Compound & Space group & Functional & T$_{c}$ (anisotropic Eliashberg, r2SCAN) [K] \\
\hline
Cs2AgPbBr2Cl4 & I4/mmm & anisotropic Eliashberg theory in r2SCAN & 0.2 \\